Computed values

Q: What does DFT-LDA give for wurtzite AlN doped with Zr (6.25% of cation sites), charge-compensated by cation vacancies (2.08% of cation sites) ((0001) film at -1% biaxial strain, one quasi-random Al44Zr3N48 cell) (remark: not checked against measurements)?
A: The static dielectric constant perpendicular to c at fixed strain is 8.57 and the c-axis static dielectric constant, strain-clamped is 12.19.

Task: estimate the DFT-LDA result for polar orthorhombic (Pca21) Hf0.5Zr0.5O2 with Y on 6.25% of the cation sites and compensating vacancies on 1.56% of the O sites (clamped to the polar phase's (001) plane at -2% biaxial strain, in its own lowest orientation, one quasi-random Hf15Zr15Y2O63 cell) (remark: not checked against measurements).
Answer: total energy difference with respect to the Pca2_1 ferroelectric film -25.1 meV per formula unit

Task: estimate the r2SCAN+rVV10 result for a bilayer of α-In2Se3 (fourfold side up) on α-In2Se3 (fourfold side down) with its upper layer shifted 5/12 of the cell's long diagonal from AbBcA AcBbA stacking (at +1% biaxial strain, sites lettered from the bottom, anions in capitals, AbBcA BaCcB is at 1/3) (remark: not checked against measurements).
Answer: total energy relative to the AbBcA BaCcB stacking 12.18 meV per unit cell, vdW gap d_vdW (atomic plane to atomic plane) 3.107 Å and potential step (top vacuum minus bottom vacuum) 18.3 mV

Q: What does scalar-relativistic CCSD(T) give for an isolated Si⁰–Hf⁰ atom pair (lowest electronic state found, head-on collision, by centre-of-mass energy) (remark: not checked against measurements; lacks spin-orbit coupling, which matters here)?
A: The apsis of the collision at 30 eV is 1.309 Å and the apsis of the collision at 100 eV is 1.039 Å.